Rb3CeHo2S6 (C2/m) by r2SCAN+rVV10 → net moment without the 4f moments of Ho 1 μB per formula unit, magnetisation without the 4f moments of Ho 0.035 T